Calculated properties

When α-quartz GeO₂(0001) (d_slab = 5.7 Å) is calculated with PBE0@PBE, the electron affinity is 5.13 eV.

When neutral Sn_S in α-SnS (32-atom simulation cell, S-rich chemical potentials) is calculated with DFT-LDA (remark: doubtful: it includes the strain energy of another functional's geometry), the defect formation energy is 3.51 eV.

When a two-dimensional (2D) nanosheet of CrOBr is calculated with PBE+rVV10L+U, the electron affinity is 4.82 eV.

We ran PBE+D3(BJ) on Ga2SeS (R3m) and found that its computed band gap is 1.11 eV.

When a two-dimensional (2D) nanosheet of tetragonal Ag₄BrClI₂ (I4mm) (1-layer) is calculated with MACE-MPA-0+D3(BJ) (machine-learned potential), the cleavage energy is 0.29 J/m².

When orthorhombic CaH₂(010) (d_slab = 3.6 Å) is calculated with DFT (PBE), the surface energy is 0.54 J/m².

When zinc-blende InP (F-43m) is calculated with r2SCAN meta-GGA, the computed band gap is 1.14 eV. In the lab, InP (F-43m) shows a band gap of 1.35 eV (cubic (-43m)).

We ran LAK on neutral Si_Ge in monoclinic GeSi₂N₄ (P2₁/m) (28-atom supercell, referenced to the pure elements) (remark: doubtful: it includes the strain energy of another functional's geometry) and found that its defect formation energy is -2.44 eV.